Simulation summary

Compound; Space group; System; Theory; Remark; Result
wurtzite GaN; P63mc; interstitial N next to interstitial N, in its lowest form at each charge; DD-r2SCAN; not checked against measurements; "lowest principal value of the force dipole tensor at defect charge q = +2, Fermi level at the top of the valence band (positive when it dilates the crystal) 10.0 eV; second-largest principal value of the elastic dipole tensor P_ij at q = +2 with the Fermi level at the valence band edge (positive sign for expansion) 24.5 eV; highest elastic dipole principal value for the defect with charge +2, Fermi level at the top of the valence band (expansion positive) 45.6 eV"
zinc blende SiGe; -; point defect Pd_{Si}, an ordered alloy, in its lowest form at each charge; HSE06 hybrid DFT; not checked against measurements; "lowest principal value of the force dipole tensor at defect charge q = +1, Fermi level at the top of the valence band (positive when it dilates the crystal) -2.7 eV; second-largest principal value of the elastic dipole tensor P_ij at q = +1 with the Fermi level at the valence band edge (positive sign for expansion) -1.6 eV; highest elastic dipole principal value for the defect with charge +1, Fermi level at the top of the valence band (expansion positive) 6.5 eV"
α-Al2O3; R-3c; Si_{Al}–Vac_{Al} center, in its lowest form at each charge; r2SCAN meta-GGA; "the supercell may bias an open shell's anisotropy; not checked against measurements"; "lowest principal value of the force dipole tensor at defect charge q = -1, Fermi level at the top of the valence band (positive when it dilates the crystal) -3.2 eV; second-largest principal value of the elastic dipole tensor P_ij at q = -1 with the Fermi level at the valence band edge (positive sign for expansion) -0.7 eV; highest elastic dipole principal value for the defect with charge -1, Fermi level at the top of the valence band (expansion positive) 0.3 eV"
α-quartz SiO2; P3221; interstitial Zn, in the lowest form on its migration path; r2SCAN meta-GGA; "a rival form or path lies close; not checked against measurements"; "lowest principal elastic dipole moment at charge 0 (positive sign: defect expands the lattice) 0.1 eV; intermediate eigenvalue of the elastic dipole tensor in charge state 0 (positive for lattice expansion) 7.1 eV; elastic dipole tensor, max. principal value (q = 0, > 0 for expansion) 12.3 eV"
3C-SiC; -; point defect W_{i}, in the lowest form on its migration path; r2SCAN meta-GGA; not checked against measurements; "lowest principal value of the force dipole tensor at defect charge q = +1, Fermi level at the top of the valence band (positive when it dilates the crystal) 21.1 eV; second-largest principal value of the elastic dipole tensor P_ij at q = +1 with the Fermi level at the valence band edge (positive sign for expansion) 36.5 eV; highest elastic dipole principal value for the defect with charge +1, Fermi level at the top of the valence band (expansion positive) 36.7 eV"
ferroelectric orthorhombic HfO2; -; point defect Li_{i}, in the lowest form on its migration path; HSE06 hybrid DFT; not checked against measurements; "lowest principal value of the force dipole tensor at defect charge q = +1, Fermi level at the top of the valence band (positive when it dilates the crystal) 2.9 eV; second-largest principal value of the elastic dipole tensor P_ij at q = +1 with the Fermi level at the valence band edge (positive sign for expansion) 4.5 eV; highest elastic dipole principal value for the defect with charge +1, Fermi level at the top of the valence band (expansion positive) 11.7 eV"
beta-Si3N4; -; C_{Si}–P_{Si} center, in its lowest form at each charge; DD-r2SCAN; "the supercell may bias an open shell's anisotropy; not checked against measurements"; "lowest principal elastic dipole moment at charge 0 (positive sign: defect expands the lattice) -19.8 eV; intermediate eigenvalue of the elastic dipole tensor in charge state 0 (positive for lattice expansion) -16.1 eV; elastic dipole tensor, max. principal value (q = 0, > 0 for expansion) 0.7 eV"
Si2N2O; Cmc21; O on N's site next to a vacancy of N, in its lowest form at each charge; DD-r2SCAN; not checked against measurements; "lowest principal value of the force dipole tensor at defect charge q = -2, Fermi level at the top of the valence band (positive when it dilates the crystal) -12.7 eV; second-largest principal value of the elastic dipole tensor P_ij at q = -2 with the Fermi level at the valence band edge (positive sign for expansion) 8.2 eV; highest elastic dipole principal value for the defect with charge -2, Fermi level at the top of the valence band (expansion positive) 24.5 eV"
Si; -; point defect Ag_{Si}, in its lowest form at each charge; r2SCAN meta-GGA; -; "lowest principal value of the force dipole tensor at defect charge q = -2, Fermi level at the top of the valence band (positive when it dilates the crystal) -2.0 eV; second-largest principal value of the elastic dipole tensor P_ij at q = -2 with the Fermi level at the valence band edge (positive sign for expansion) 4.6 eV; highest elastic dipole principal value for the defect with charge -2, Fermi level at the top of the valence band (expansion positive) 4.6 eV"
AlN; -; point defect H_{i}, in its lowest form at each charge; DD-r2SCAN; not checked against measurements; "lowest principal value of the force dipole tensor at defect charge q = +1, Fermi level at the top of the valence band (positive when it dilates the crystal) 3.4 eV; second-largest principal value of the elastic dipole tensor P_ij at q = +1 with the Fermi level at the valence band edge (positive sign for expansion) 3.4 eV; highest elastic dipole principal value for the defect with charge +1, Fermi level at the top of the valence band (expansion positive) 13.6 eV"
β-Ga2O3; -; point defect Os_{Ga}, in its lowest form at each charge; DD-r2SCAN; "the supercell may bias an open shell's anisotropy; not checked against measurements"; "lowest principal elastic dipole moment at charge 0 (positive sign: defect expands the lattice) 3.6 eV; intermediate eigenvalue of the elastic dipole tensor in charge state 0 (positive for lattice expansion) 6.0 eV; elastic dipole tensor, max. principal value (q = 0, > 0 for expansion) 8.2 eV"
InGaZnO4; P2/m; Zn on Ga's site next to a vacancy of O, with its cations ordered, in its lowest form at each charge; HSE06 hybrid DFT; not checked against measurements; "lowest principal value of the force dipole tensor at defect charge q = -1, Fermi level at the top of the valence band (positive when it dilates the crystal) -4.8 eV; second-largest principal value of the elastic dipole tensor P_ij at q = -1 with the Fermi level at the valence band edge (positive sign for expansion) -3.3 eV; highest elastic dipole principal value for the defect with charge -1, Fermi level at the top of the valence band (expansion positive) -1.9 eV"
rutile GeO2; -; point defect Y_{Ge}, in its lowest form at each charge; HSE06 hybrid DFT; "the supercell may bias an open shell's anisotropy; not checked against measurements"; "lowest principal value of the force dipole tensor at defect charge q = +1, Fermi level at the top of the valence band (positive when it dilates the crystal) 23.6 eV; second-largest principal value of the elastic dipole tensor P_ij at q = +1 with the Fermi level at the valence band edge (positive sign for expansion) 26.4 eV; highest elastic dipole principal value for the defect with charge +1, Fermi level at the top of the valence band (expansion positive) 37.0 eV"
HfZrO4; Pc; Ga on Hf's site, an ordered alloy, in its lowest form at each charge; r2SCAN meta-GGA; not checked against measurements; "lowest principal value of the force dipole tensor at defect charge q = -1, Fermi level at the top of the valence band (positive when it dilates the crystal) -3.0 eV; second-largest principal value of the elastic dipole tensor P_ij at q = -1 with the Fermi level at the valence band edge (positive sign for expansion) -2.0 eV; highest elastic dipole principal value for the defect with charge -1, Fermi level at the top of the valence band (expansion positive) 4.4 eV"
Ge; -; point defect Vac_{Ge}, in its lowest form at each charge; HSE06 hybrid DFT; the spin is unsure; "lowest principal value of the force dipole tensor at defect charge q = -2, Fermi level at the top of the valence band (positive when it dilates the crystal) -10.7 eV; second-largest principal value of the elastic dipole tensor P_ij at q = -2 with the Fermi level at the valence band edge (positive sign for expansion) -10.7 eV; highest elastic dipole principal value for the defect with charge -2, Fermi level at the top of the valence band (expansion positive) -3.4 eV"
theta-CuAl2; -; point defect Mn_{Al}; RPBE; not checked against measurements; "minimum principal component of the elastic dipole tensor (positive = expansive) -2.7 eV; intermediate eigenvalue of the elastic dipole tensor (positive for lattice expansion) -1.7 eV; maximum eigenvalue of the elastic dipole tensor P_ij (positive = expansive) 0.3 eV"
fluorite-type CoSi2; -; Zr_{Co}–Vac_{Co} center, in the lowest form on its migration path; r2SCAN meta-GGA; "a rival form or path lies close; not checked against measurements"; "minimum principal component of the elastic dipole tensor (positive = expansive) 3.2 eV; intermediate eigenvalue of the elastic dipole tensor (positive for lattice expansion) 20.1 eV; maximum eigenvalue of the elastic dipole tensor P_ij (positive = expansive) 22.2 eV"
c-BN; -; C_{N}–O_{N} center, in its lowest form at each charge; DD-r2SCAN; not checked against measurements; "lowest principal value of the force dipole tensor at defect charge q = +1, Fermi level at the top of the valence band (positive when it dilates the crystal) 3.7 eV; second-largest principal value of the elastic dipole tensor P_ij at q = +1 with the Fermi level at the valence band edge (positive sign for expansion) 7.4 eV; highest elastic dipole principal value for the defect with charge +1, Fermi level at the top of the valence band (expansion positive) 8.5 eV"
C; Fd-3m; B_{C}–H_{i} center, in its lowest form at each charge; DD-r2SCAN; the pair may not be bound; "lowest principal value of the force dipole tensor at defect charge q = -1, Fermi level at the top of the valence band (positive when it dilates the crystal) 9.1 eV; second-largest principal value of the elastic dipole tensor P_ij at q = -1 with the Fermi level at the valence band edge (positive sign for expansion) 9.2 eV; highest elastic dipole principal value for the defect with charge -1, Fermi level at the top of the valence band (expansion positive) 40.6 eV"
bixbyite In2O3; -; N_{O}–Vac_{In} center, in its lowest form at each charge; DD-r2SCAN; "the supercell may bias an open shell's anisotropy; not checked against measurements"; "lowest principal elastic dipole moment at charge 0 (positive sign: defect expands the lattice) -3.0 eV; intermediate eigenvalue of the elastic dipole tensor in charge state 0 (positive for lattice expansion) 5.5 eV; elastic dipole tensor, max. principal value (q = 0, > 0 for expansion) 6.4 eV"
cubic Y2O3; -; B_{Y}–Vac_{Y} center, in the lowest form on its migration path; DFT (PBEsol); "a rival form or path lies close; not checked against measurements"; "lowest principal value of the force dipole tensor at defect charge q = -3, Fermi level at the top of the valence band (positive when it dilates the crystal) -3.4 eV; second-largest principal value of the elastic dipole tensor P_ij at q = -3 with the Fermi level at the valence band edge (positive sign for expansion) 2.9 eV; highest elastic dipole principal value for the defect with charge -3, Fermi level at the top of the valence band (expansion positive) 20.6 eV"
ZnO; -; point defect Sn_{Zn}, in its lowest form at each charge; DD-r2SCAN; "unreliable, as a carrier is only weakly bound; not checked against measurements"; "lowest principal value of the force dipole tensor at defect charge q = +1, Fermi level at the top of the valence band (positive when it dilates the crystal) 11.0 eV; second-largest principal value of the elastic dipole tensor P_ij at q = +1 with the Fermi level at the valence band edge (positive sign for expansion) 12.9 eV; highest elastic dipole principal value for the defect with charge +1, Fermi level at the top of the valence band (expansion positive) 12.9 eV"
AlAs; -; C_{As}–Vac_{As} center, in its lowest form at each charge; r2SCAN meta-GGA; not checked against measurements; "lowest principal value of the force dipole tensor at defect charge q = +2, Fermi level at the top of the valence band (positive when it dilates the crystal) -7.8 eV; second-largest principal value of the elastic dipole tensor P_ij at q = +2 with the Fermi level at the valence band edge (positive sign for expansion) -7.0 eV; highest elastic dipole principal value for the defect with charge +2, Fermi level at the top of the valence band (expansion positive) -2.6 eV"
Ir; -; Re_{Ir}–Vac_{Ir} center, in the lowest form on its migration path; DFT (PBEsol); "a rival form or path lies close; this method missed its lab check"; "minimum principal component of the elastic dipole tensor (positive = expansive) -12.1 eV; intermediate eigenvalue of the elastic dipole tensor (positive for lattice expansion) -12.1 eV; maximum eigenvalue of the elastic dipole tensor P_ij (positive = expansive) -12.0 eV"
hexagonal La2O3; P-3m1; point defect Co_{La}, in its lowest form at each charge; DD-r2SCAN; "the supercell may bias an open shell's anisotropy; not checked against measurements"; "lowest principal elastic dipole moment at charge 0 (positive sign: defect expands the lattice) -9.3 eV; intermediate eigenvalue of the elastic dipole tensor in charge state 0 (positive for lattice expansion) -8.4 eV; elastic dipole tensor, max. principal value (q = 0, > 0 for expansion) 0.9 eV"
rutile SnO2; P42/mnm; Ti on Sn's site, in its lowest form at each charge; HSE06 hybrid DFT; not checked against measurements; "lowest principal elastic dipole moment at charge 0 (positive sign: defect expands the lattice) -9.4 eV; intermediate eigenvalue of the elastic dipole tensor in charge state 0 (positive for lattice expansion) -6.4 eV; elastic dipole tensor, max. principal value (q = 0, > 0 for expansion) -5.6 eV"
zinc-blende GaP; F-43m; vacancy of Ga next to interstitial H, in its lowest form at each charge; r2SCAN meta-GGA; not checked against measurements; "lowest principal value of the force dipole tensor at defect charge q = -2, Fermi level at the top of the valence band (positive when it dilates the crystal) -5.6 eV; second-largest principal value of the elastic dipole tensor P_ij at q = -2 with the Fermi level at the valence band edge (positive sign for expansion) -2.9 eV; highest elastic dipole principal value for the defect with charge -2, Fermi level at the top of the valence band (expansion positive) -2.9 eV"
L12 Al3Sc; Pm-3m; Li on Al's site; RPBE; not checked against measurements; "minimum principal component of the elastic dipole tensor (positive = expansive) 0.7 eV; intermediate eigenvalue of the elastic dipole tensor (positive for lattice expansion) 0.7 eV; maximum eigenvalue of the elastic dipole tensor P_ij (positive = expansive) 1.5 eV"
baddeleyite (ZrO2); -; C_{O}–H_{i} center, in its lowest form at each charge; r2SCAN meta-GGA; not checked against measurements; "lowest principal value of the force dipole tensor at defect charge q = +1, Fermi level at the top of the valence band (positive when it dilates the crystal) -0.1 eV; second-largest principal value of the elastic dipole tensor P_ij at q = +1 with the Fermi level at the valence band edge (positive sign for expansion) 5.8 eV; highest elastic dipole principal value for the defect with charge +1, Fermi level at the top of the valence band (expansion positive) 8.7 eV"